{"compound": "the gas-phase dissociative electron attachment e⁻ + InEt(hmds) → In(hmds) + C2H5⁻", "system": "hmds: bis(trimethylsilyl)amido", "method": "PBE0-D3(BJ)//ωB97X-D3(BJ)", "remark": "not checked against measurements", "thermochemical threshold E_th(0 K) [eV]": 0.92}
{"compound": "the gas-phase dissociative electron attachment e⁻ + CF2Br → CF2⁻ + Br", "method": "r2SCAN-D4//ωB97X-D3(BJ)", "remark": "not checked against measurements", "thermochemical threshold E_th(0 K) [eV]": 1.40}
{"compound": "gas-phase dissociative electron attachment e⁻ + InH2(SiMe3) → InH2⁻ + SiMe3", "method": "CCSD(T)//ωB97X-D3(BJ)", "remark": "not checked against measurements", "thermochemical threshold E_th(0 K) [eV]": 1.28}
{"compound": "gas-phase EI fragmentation pathway AlBrI2 + e⁻ → AlBrI + I⁺ + 2e⁻", "method": "B2GP-PLYP-D3(BJ)//ωB97X-D3(BJ)", "remark": "not checked against measurements", "thermochemical threshold E_th(0 K) [eV]": 13.61}
{"compound": "gas-phase dissociative electron attachment e⁻ + SiCpF → SiCp⁻ (rearranged) + F", "method": "r2SCAN-D4//ωB97X-D3(BJ)", "remark": "not checked against measurements; a ground state's spin is unsure", "thermochemical threshold E_th(0 K) [eV]": 5.58}
{"compound": "gas-phase ion-pair formation e⁻ + Me-amd → CH3NC(CH3)N⁺ (rearranged) + CH3⁻ + e⁻", "system": "parent molecule: the neutral radical of the N,N'-dimethylacetamidinato ligand", "method": "r2SCAN-D4//ωB97X-D3(BJ)", "remark": "not checked against measurements", "thermochemical threshold E_th(0 K) [eV]": 9.64}
{"compound": "H⁻ formation from gaseous InH(NH2)2 by electron-induced ion-pair dissociation, leaving In(NH2)2⁺", "method": "ωB97M-V//ωB97X-D3(BJ)", "remark": "not checked against measurements", "thermochemical threshold E_th(0 K) [eV]": 8.95}
{"compound": "gas-phase dissociative ionization e⁻ + GaCl3(py) → GaCl3 + pyridine⁺ + 2 e⁻", "system": "py: pyridine", "method": "B2GP-PLYP-D3(BJ)//ωB97X-D3(BJ)", "remark": "not checked against measurements", "thermochemical threshold E_th(0 K) [eV]": 10.72}
{"compound": "the gas-phase dissociative electron attachment e⁻ + YCl2(OEt) → YCl2⁻ + OEt", "method": "r2SCAN-D4//ωB97X-D3(BJ)", "remark": "not checked against measurements; a structure keeps a stray imaginary mode", "thermochemical threshold E_th(0 K) [eV]": 3.65}
{"compound": "gas-phase dissociative electron attachment e⁻ + SiCl3(dmae) → SiCl2(dmae) + Cl⁻", "system": "dmae: 2-dimethylaminoethoxo", "method": "B2GP-PLYP-D3(BJ)//ωB97X-D3(BJ)", "remark": "not checked against measurements", "thermochemical threshold E_th(0 K) [eV]": 0.97}
{"compound": "the gas-phase dissociative ionization e⁻ + MnS → Mn⁺ + S + 2 e⁻", "method": "PBE0-D3(BJ)//ωB97X-D3(BJ)", "remark": "not checked against measurements", "thermochemical threshold E_th(0 K) [eV]": 10.35}
{"compound": "the gas-phase ion-pair formation e⁻ + Ru(EtCp)Et(CO) → Ru(EtCp)(CO)⁺ + C2H5⁻ + e⁻", "method": "r2SCAN-D4//ωB97X-D3(BJ)", "remark": "not checked against measurements", "thermochemical threshold E_th(0 K) [eV]": 9.64}
{"compound": "the gas-phase ion-pair formation e⁻ + BH2(CF3) → BH2⁺ + CF3⁻ + e⁻", "method": "PBE0-D3(BJ)//ωB97X-D3(BJ)", "remark": "not checked against measurements", "thermochemical threshold E_th(0 K) [eV]": 11.15}
{"compound": "gas-phase dissociative electron attachment e⁻ + ZnCl(iPr-amd) → ZnCl + iPr-amd⁻", "system": "iPr-amd: N,N'-diisopropylacetamidinato", "method": "PBE0-D3(BJ)//ωB97X-D3(BJ)", "remark": "not checked against measurements", "thermochemical threshold E_th(0 K) [eV]": 1.90}
{"compound": "gas-phase dissociative ionization e⁻ + c-C5H10 → C5H9⁺ (SMILES [CH]1CCCC1) + H + 2 e⁻", "system": "parent molecule: cyclopentane", "method": "ωB97M-V//ωB97X-D3(BJ)", "thermochemical threshold E_th(0 K) [eV]": 11.06}
{"compound": "gas-phase dissociative ionization e⁻ + HfPhCl3 → HfCl3 + Ph⁺ + 2 e⁻", "method": "B2GP-PLYP-D3(BJ)//ωB97X-D3(BJ)", "remark": "not checked against measurements", "thermochemical threshold E_th(0 K) [eV]": 12.15}